First-principles data

| formula | theory | remark | result |
|---|---|---|---|
| 6H SiC(0001)B/tetragonal Ba₂CaWO₆(101) stack | r2SCAN+rVV10 | - | work of separation 3.00 J/m²; shortest distance across 1.62 Å; interface dipole 4.22 eV |
| hexagonal MnTe(101̄0)/α-BaCu₂S₂(100) stack, lattice match 2 | r2SCAN+rVV10 | - | work of separation 0.683 J/m²; shortest distance across 2.36 Å; interface dipole 1.59 eV |
| C2/c CaGa4O7(100) on P63/mmc MoS2(0001) | r2SCAN+rVV10 | - | work of separation 0.571 J/m²; shortest distance across 2.61 Å; interface dipole 1.30 eV |
| orthorhombic Mo₂C(101)/hexagonal Sm(0001) stack | r2SCAN+rVV10 | - | work of separation 3.67 J/m²; shortest distance across 2.46 Å; contact potential 0.891 eV |
| trigonal Ta₂C(0001)/hexagonal TaB₂(0001) stack | r2SCAN+rVV10 | - | work of separation 6.78 J/m²; shortest distance across 3.00 Å; contact potential 0.150 eV |
| hexagonal InN(101̄0)/tetragonal SrTiN₂(001) stack | r2SCAN+rVV10 | - | work of separation 1.09 J/m²; shortest distance across 2.34 Å; interface dipole 2.05 eV |
| hexagonal TaS₂(0001)/tetragonal TiAlN₂(001) [rock salt (100)] stack | r2SCAN+rVV10 | - | work of separation 2.33 J/m²; shortest distance across 2.47 Å; contact potential 4.50 eV |
| P63mc Ru7B3(10-10) on I4/mmm Ba4As2O(001) | r2SCAN+rVV10 | this method failed a lab check: work of separation | work of separation 1.99 J/m² |
| fcc Ag(111)/zinc-blende AlSb(110) stack | r2SCAN+rVV10 | this method failed a lab check: work of separation | work of separation 1.20 J/m² |
| bcc Li(100)/tetragonal Ti₅Si₄(101) stack | r2SCAN+rVV10 | - | work of separation 2.07 J/m²; shortest distance across 2.47 Å; contact potential -1.66 eV |
| Pm-3m NiAl(110) on I4/mmm WSi2(001) | r2SCAN+rVV10 | - | work of separation 3.04 J/m²; shortest distance across 2.21 Å; contact potential 0.320 eV |
| fcc Pt(110)/cubic YIr₂(110) stack, lattice match 3 | r2SCAN+rVV10 | - | work of separation 5.38 J/m²; shortest distance across 2.66 Å; contact potential 1.15 eV |
| Sb(0001) deposited on wurtzite-structured BeO(101̄0) | r2SCAN+rVV10 | this method failed a lab check: a work of adhesion's change between two substrates | work of separation 0.280 J/m²; work of adhesion (at most twice the metal's surface energy) 0.282 J/m²; contact angle 93.6 degrees |
| triclinic Ca₂V₂O₇(101)/rhombohedral Al₂O₃(011̄2) stack, lattice match 2 | r2SCAN+rVV10 | - | work of separation 1.06 J/m²; shortest distance across 1.86 Å; interface dipole -1.15 eV |
| tetragonal Hf₂Ge(211)/rhombohedral RbDyS₂(0001) stack | r2SCAN+rVV10 | this method failed a lab check: work of separation | work of separation 0.295 J/m² |
| bcc Ta(110)/TiO₂(101) [I4₁/amd] stack | r2SCAN+rVV10 | this method failed a lab check: work of separation | work of separation 2.29 J/m² |
| cubic CsH(111)/orthorhombic RbO(011) stack, lattice match 3 | r2SCAN+rVV10 | - | work of separation 0.290 J/m²; shortest distance across 2.74 Å; interface dipole 0.222 eV |
| monoclinic PbTi₃O₇(100)/tetragonal CuGaSe₂(110) stack | r2SCAN+rVV10 | - | work of separation 0.766 J/m²; shortest distance across 1.83 Å; interface dipole -0.605 eV |
| cubic Na₂Se(111)/cubic ZrO₂(111) stack | r2SCAN+rVV10 | - | work of separation 0.308 J/m²; shortest distance across 2.45 Å; interface dipole -0.374 eV |
| hexagonal Si₃N₄(101̄0)/cubic GaAs(110) stack | r2SCAN+rVV10 | - | work of separation 1.53 J/m²; shortest distance across 1.92 Å; interface dipole 1.86 eV |
| F-43m CdS(111)B on R-3m RbLaS2(0001), fit 3 | r2SCAN+rVV10 | - | work of separation 0.827 J/m²; shortest distance across 2.38 Å; interface dipole 3.81 eV |
| hexagonal V₂AlC(0001)/TaN(112̄0) [P6̄m2] stack | r2SCAN+rVV10 | - | work of separation 4.88 J/m²; shortest distance across 2.09 Å; contact potential 0.170 eV |
| V(110) deposited on rock salt-structured TiN(110) | r2SCAN+rVV10 | - | work of separation 4.47 J/m²; work of adhesion (at most twice the metal's surface energy) 4.47 J/m²; contact angle 58.1 degrees; spacing 1.40 Å |
| hexagonal VB₂(101̄1)/rhombohedral InGaZnO₄(112̄0) stack | r2SCAN+rVV10 | this method failed a lab check: work of separation | work of separation 1.27 J/m² |
| hexagonal Zr(0001)/cubic SiGe(110) stack | r2SCAN+rVV10 | this method failed a lab check: work of separation | work of separation 3.27 J/m² |
| fcc Ag(100)/tetragonal Ta₂B(001) stack | r2SCAN+rVV10 | - | work of separation 3.33 J/m²; shortest distance across 2.80 Å; contact potential -0.697 eV |
| hexagonal Ti₂AlC(0001)/rhombohedral AlF₃(0001) stack | r2SCAN+rVV10 | this method failed a lab check: work of separation | work of separation 2.32 J/m² |
| bcc Na(110)/cubic ScPdSb(110) stack | r2SCAN+rVV10 | this method failed a lab check: work of separation | work of separation 1.14 J/m² |
| P63/mmc GaS(0001) on P-3m1 CaCd2P2(0001) | r2SCAN+rVV10 | - | work of separation 0.310 J/m²; shortest distance across 3.06 Å; interface dipole -0.101 eV |
| Cu(111) deposited on Sn-terminated 211 MAX-structured Ti₂SnC(0001) | r2SCAN+rVV10 | - | work of separation 2.49 J/m²; work of adhesion (at most twice the metal's surface energy) 2.49 J/m²; contact angle 70.1 degrees; spacing 2.32 Å |
| tetragonal Ti₅Se₄(110)/tetragonal TaMoN(001) stack | r2SCAN+rVV10 | - | work of separation 1.14 J/m²; shortest distance across 2.20 Å; contact potential 0.911 eV |
| hexagonal MoTe₂(0001)/Ruddlesden-Popper Ba₂ZrS₄(001) stack | r2SCAN+rVV10 | - | work of separation 0.346 J/m²; shortest distance across 3.49 Å; interface dipole 0.287 eV |